Q: What does PBEsol give for Sr₂Mg₃O₅ in Immm (+1.6% uniaxial strain along [001], other dimensions held)?
A: The energy relative to the unstrained structure is 2.295 meV/atom and the σ_uniaxial (tensile > 0) is 3.504 GPa.

Q: What does LDA give for ordered HgSe₀.₄Te₀.₆ in R3m (+0.75% uniaxial strain along [1-100])?
A: The energy relative to the unstrained structure is 0.179 meV/atom and the σ_uniaxial (tensile > 0) is 0.267 GPa.

Task: estimate the rev-vdW-DF2 result for MgGeN2 in R3m (-0.5% uniaxial strain along [0001]).
Answer: energy relative to the unstrained structure 0.292 meV/atom and σ_uniaxial (tensile > 0) -1.415 GPa

Q: What does PET-OMAD-S (machine-learned potential) give for silver tantalate in C2/m (+0.8% biaxial strain in the (010) plane)?
A: The energy relative to the unstrained structure is 0.941 meV/atom and the average of the two in-plane principal stresses (tension taken as positive) is 1.321 GPa.

Task: estimate the LDA result for ordered Mg₀.₂Cd₀.₈Se in R3m (-1.2% biaxial strain in the (0001) plane).
Answer: energy relative to the unstrained structure 2.274 meV/atom and average of the two in-plane principal stresses (tension taken as positive) -1.113 GPa

Q: What does PET-MAD-S 1.6 (machine-learned potential) give for YPb2 in Cmcm (+1.5% biaxial strain in the (100) plane)?
A: The energy relative to the unstrained structure is 2.860 meV/atom and the average of the two in-plane principal stresses (tension taken as positive) is 1.041 GPa.

Q: What does PBEsol give for MgZn2In2Se6 in P1 (+2% biaxial strain in the (100) plane)?
A: The energy relative to the unstrained structure is 4.208 meV/atom and the average of the two in-plane principal stresses (tension taken as positive) is 1.286 GPa.

Q: What does PBEsol give for Ba₂AuP in Fm-3m (-1.5% biaxial strain in the (111) plane)?
A: The energy relative to the unstrained structure is 3.304 meV/atom and the average of the two in-plane principal stresses (tension taken as positive) is -1.236 GPa.

Task: estimate the r²SCAN+D4 result for aluminium thiophosphate in I-4 (-1% biaxial strain in the (001) plane).
Answer: energy relative to the unstrained structure 0.374 meV/atom and average of the two in-plane principal stresses (tension taken as positive) -0.238 GPa

Task: estimate the r²SCAN result for Li₂AgAsS₄ in I-42m (+4.5% biaxial strain in the (100) plane, other dimensions held).
Answer: energy relative to the unstrained structure 19.87 meV/atom and average of the two in-plane principal stresses (tension taken as positive) 3.073 GPa

Q: What does r²SCAN give for orthorhombic barium silicide (-3% uniaxial strain along [010], other dimensions held)?
A: The energy relative to the unstrained structure is 5.798 meV/atom and the σ_uniaxial (tensile > 0) is -2.146 GPa.

Task: estimate the GFN1-xTB (tight binding) result for GeSi₁₀C in P3m1 (-2% biaxial strain in the (0001) plane).
Answer: energy relative to the unstrained structure 10.62 meV/atom and average of the two in-plane principal stresses (tension taken as positive) -4.164 GPa

Task: estimate the MACE-MPA-0+D3(BJ) (machine-learned potential) result for SrGa4O7 in C2/c (+1.6% uniaxial strain along [001], other dimensions held).
Answer: energy relative to the unstrained structure 1.752 meV/atom and σ_uniaxial (tensile > 0) 2.399 GPa

Task: estimate the LDA result for PtNiCuAl3 in P3m1 (+2.4% uniaxial strain along [1-100]) (remark: doubtful).
Answer: energy relative to the unstrained structure 2.201 meV/atom

Q: What does PET-OMAD-S (machine-learned potential) give for kesterite Cu2ZnSnSe4 in I-4 (-3% uniaxial strain along [001], other dimensions held)?
A: The energy relative to the unstrained structure is 5.335 meV/atom and the σ_uniaxial (tensile > 0) is -2.552 GPa.

Q: What does r²SCAN+rVV10 give for α-stannous selenide (+6.75% shear strain between [010] and [100])?
A: The energy relative to the unstrained structure is 6.586 meV/atom and the shear stress τ is 1.135 GPa.